Ir diffusion along the Σ5(210)[001] STGB in fcc Rh by RPBE (remark: the same calculation in r2SCAN missed its lab check) -> ΔE_seg (reference: most stable solute site in bulk Rh, negative = segregation favored) -0.03 eV